Compound & Space group & Case & Method & Result \\
\hline
Ta3NbRu4 & I4/mmm & +3.6% uniaxial strain along [001] & MACE-MPA-0 (machine-learned potential) & ΔE vs. the undeformed cell 19.83 meV atom⁻¹; tension-positive uniaxial stress 10.64 GPa \\
SiO$_{2}$ & #180 & (0001) in-plane biaxial strain of -0.5% & GGA-PBEsol & ΔE vs. the undeformed cell 0.370 meV atom⁻¹; average in-plane stress (tensile positive) -0.699 GPa \\
Cu4ICl3 & P-43m & -3% biaxial strain in the (111) plane, other dimensions held & MACE-MPA-0 (machine-learned potential) & ΔE vs. the undeformed cell 11.45 meV atom⁻¹; average in-plane stress (tensile positive) -2.903 GPa \\
ThCr$_{2}$Si$_{2}$ & #139 & (001) in-plane biaxial strain of +1% & PET-OMat-S (machine-learned potential) & ΔE vs. the undeformed cell 1.424 meV atom⁻¹; average in-plane stress (tensile positive) 1.367 GPa \\